DFT results

With HSE, we obtain for a N-for-O substitution (NO) (site 1 of 6) in TaNbO<sub>5</sub> (space group C2, No. 5) (substituted fraction x = 1/30) a calculated widest gap near the Fermi level of 2.839 eV, a calculated gap between filled and empty levels of 2.839 eV, a net spin moment of the cell of 1 μB and a largest spin moment on one atom of 0.712 μB.

Calculations on CsMgAgSe2 (space group C2/m) with HSE yield a calculated widest gap near the Fermi level of 3.087 eV and a calculated gap between filled and empty levels of 3.087 eV.

With SCAN, we obtain for RbMgSbBr<sub>6</sub> (space group P312, No. 149) a calculated widest gap near the Fermi level of 3.276 eV and a calculated gap between filled and empty levels of 3.276 eV.

With TPSS, we obtain for Sn<sub>2</sub>Pt<sub>2</sub>SSe<sub>7</sub> (space group P1, No. 1) a calculated widest gap near the Fermi level of 0.571 eV and a calculated gap between filled and empty levels of 0.571 eV.

With HISS, we obtain for Ba<sub>4</sub>O<sub>3</sub> (space group P-43m, No. 215) a calculated widest gap near the Fermi level of 2.288 eV and a calculated gap between filled and empty levels of 0.470 eV.

With HSEsol, we obtain for CaZrTi<sub>2</sub>O<sub>7</sub> (space group C2, No. 5) a calculated widest gap near the Fermi level of 5.473 eV and a calculated gap between filled and empty levels of 5.473 eV.

Calculations on a Si-for-Ge substitution (SiGe) (6-fold site) in Al<sub>6</sub>Ge<sub>5</sub> (space group R-3c, No. 167) (substituted fraction x = 1/30) with HSE yield a calculated widest gap near the Fermi level of 0.941 eV and a calculated gap between filled and empty levels of 0.941 eV.

Calculations on a Br-for-Cl substitution (BrCl) in Cs<sub>2</sub>CdSnCl<sub>6</sub> (space group Fm-3m, No. 225) (substituted fraction x = 1/18) with DSH+SOC yield a calculated widest gap near the Fermi level of 3.667 eV and a calculated gap between filled and empty levels of 3.667 eV.

Calculations on I (elemental iodine) (space group Cmcm, No. 63) with HSE06+D3(BJ) yield a calculated widest gap near the Fermi level of 2.071 eV and a calculated gap between filled and empty levels of 2.071 eV. As measured, I2 (orthorhombic) has a band gap of 1.3 eV (approximate value).

Calculations on a neutral H vacancy (2-fold site) in BaCa2Ti2H14 (space group I4/mmm) (38-atom cell) with AM05 (remark: doubtful) yield a calculated widest gap near the Fermi level of 1.186 eV.

With HSE, we obtain for a neutral C vacancy defect (VC) in AgNCO (space group R-3, No. 148) (cell size N<sub>atoms</sub> = 24) a calculated widest gap near the Fermi level of 2.697 eV, a calculated gap between filled and empty levels of 2.697 eV, a net spin moment of the cell of 2 μB and a largest spin moment on one atom of 0.510 μB.

Calculations on a S-for-Se substitution (SSe) (site 1 of 2) in Cd<sub>3</sub>ZnSe<sub>2</sub>Te<sub>2</sub> (space group R3m, No. 160) (substituted fraction x = 1/8) with HSE yield a calculated widest gap near the Fermi level of 1.068 eV and a calculated gap between filled and empty levels of 1.068 eV.

Calculations on a Ga-for-Mg substitution (GaMg) (site 3 of 3) in Mg<sub>3</sub>Cd<sub>2</sub>Zn<sub>3</sub>S<sub>8</sub> (space group Pm, No. 6) (substituted fraction x = 1/6) with r2SCAN0 (remark: doubtful) yield a calculated widest gap near the Fermi level of 2.238 eV, a net spin moment of the cell of 0.500 μB and a largest spin moment on one atom of 0.152 μB.

With DD-r2SCANH, we obtain for Cd<sub>3</sub>Ga<sub>2</sub>GeO<sub>8</sub> (space group Cm, No. 8) a calculated widest gap near the Fermi level of 2.806 eV and a calculated gap between filled and empty levels of 2.806 eV.

With r²SCAN, we obtain for a Na-for-Mo substitution (NaMo) in beta-zinc molybdenum oxide (substituted fraction x = 1/4) (remark: doubtful: the cell may not be fully relaxed) a calculated widest gap near the Fermi level of 1.512 eV. In the lab, undoped ZnMoO4 (wolframite, P2/c) shows a band gap of 3.22 eV.

Calculations on Tl<sub>2</sub>HgSiSe<sub>4</sub> (space group I-42m, No. 121) with HSE yield a calculated widest gap near the Fermi level of 1.459 eV and a calculated gap between filled and empty levels of 1.459 eV.